LaInO in P4/nmm, (1 0 0) surface plane, thickness t = 6.1 Å | r2SCAN+D4 (remark: doubtful) | N(E) within ~0.2 eV of EF 0.494 states/eV per atom
YZrZn in Cmcm, Hf_Zr, substituted fraction x = 1/12 | r2SCAN+SOC | N(E) within ~0.4 eV of EF 0.781 states/eV per atom